Simulation summary

## TiSn2O4 (space group P42/mbc)
r2SCAN results
net magnetization: 0.00 μB per atom

## Sc6FeCu5O13 (space group P-6m2, #187)
HSE06 results
net magnetization: 0.00 μB per atom